| compound | symmetry | method | volume per atom [Å³/atom] |
|---|---|---|---|
| tetragonal Ga₄La₂Ni₃Rh | P4̄m2, #115 | r²SCAN | 17.6 |